formula; space group; system; method; remark; largest spin moment on one atom [μB]
MnNbO4; I-4m2, no. 119; (100) face, 5.9 Å slab; DFT-PBE; doubtful; 3.272
Cd4Zn4SbSe5Te2; Pmm2, no. 25; well-separated dopants; DFT (LDA); -; 0.000